ScMgCu4 (space group F-43m) / GGA-PBE / volume: 14.8 Å³/atom